* WFeCo2P2 (Pmc21), -3% biaxial strain in the (001) plane: PBE volume 11.3 Å³ per atom
* Si₂GeO₆ (C222), pressurized to 20 GPa: r²SCAN volume 9.9 Å³ per atom
* TiHfPb₂O₆ (R3m): LDA (remark: doubtful: it includes the strain energy of another functional's geometry) formation energy -2.76 eV per atom
* AlScO₃ (Cm): PBEsol formation energy -3.26 eV per atom